Calculated properties

compound; system; functional; result
intermediate in the gas-phase exchange of ligands between NbI5 and Al(CH3)2Cl to give NbClI4 and Al(CH3)2I; singlet state, old and new bonds both present; ωB97X-D3(BJ); "Nb-I distance (bond that the reaction breaks) 2.88 Å; Nb-I Mayer bond order (bond that the reaction breaks) 0.75; Al-Cl distance (bond that the reaction breaks) 2.28 Å; Al-Cl Mayer bond order (bond that the reaction breaks) 0.61; Nb-Cl distance (bond that the reaction forms) 2.60 Å; Nb-Cl Mayer bond order (bond that the reaction forms) 0.60"
gas-phase protolysis Nb((CH3)3CN)(N(CH3)2)3 + HI → Nb((CH3)3CN)(N(CH3)2)2I + HN(CH3)2; -; ωB97X-D3(BJ); "Nb-I distance (new bond in the first product) 2.69 Å; Nb-I Mayer bond order (new bond in the first product) 0.94; Hirshfeld charge on the Nb in the first product 0.69 e; H-N distance (new bond in the second product) 1.01 Å; H-N Mayer bond order (new bond in the second product) 0.98"